* HfZrSe₄, 2D form: GGA-PBEsol (remark: doubtful) electron effective mass m* 0.28 m₀